DFT results

[rev-vdW-DF2 on r2SCAN+rVV10 geometries] isolated Si atom on suspended pristine monolayer h-BN (remark: r2SCAN+rVV10 missed the one such barrier measured; bonds of the sheet break open; the atom probably desorbs more easily than it passes; assumes that the spin changes freely; partly strain, at r2SCAN+rVV10's lattice constant): barrier to pass through the sheet from where it lands = 5.12 eV
[r2SCAN with half a core hole] low-density amorphous structure of InGaZnO₄ at 5.24 grams per cubic centimetre, O atom (neighbours Ga at 1.75 Å (which has 3 O), Ga at 1.90 Å (4 O), Zn at 1.96 Å (4 O); 2.95 Å from the defect) at an O vacancy (charge +2; the missing O was bonded to 2 In and 1 Ga; nearest metals In at 2.4 Å, Ga at 2.5 Å, In at 2.6 Å, Ga at 3.2 Å and In at 3.4 Å), spectrum broadened by 1 eV, photon energies calibrated using the experimental ZnO peak (remark: such values missed their lab check; a learned potential made the glass): onset of the O K-edge absorption (where the cross-section reaches 0.25 Mb) = 531.67 eV, centroid of the O K-edge absorption (over 528 to 548 eV) = 539.12 eV, peak energy of the O K-edge absorption (1st of 2 peaks) = 533.5 eV, peak energy of the O K-edge absorption (2nd of 2 peaks) = 538.8 eV